Simulation summary

a Si dangling bond (backed by two C and one N) with added SH near the interface of nitrided SiO2 on 4H-SiC(11-20), 0.7 Å into the 4H-SiC from interface 1 / hybrid DFT (HSE06) (remark: one site in one model; shallow levels aren't counted; a lower structure may be missing; its depth differs with its charge) / thermodynamically stable charge state over the entire 4H-SiC band gap: 0.00 e